the gas-phase ion-pair formation e⁻ + GeMe(NH2) → GeMe⁺ + NH2⁻ + e⁻ was studied in r2SCAN-D4//ωB97X-D3(BJ) (remark: not checked against measurements), where its 0 K thermochemical threshold energy equals 10.24 eV.
Within ωB97M-V//ωB97X-D3(BJ), the gas-phase dissociative ionization e⁻ + EtNH2 → CH3CHNH2 + H⁺ + 2 e⁻ (parent molecule: ethylamine) is found to have a 0 K thermochemical threshold energy of 17.29 eV.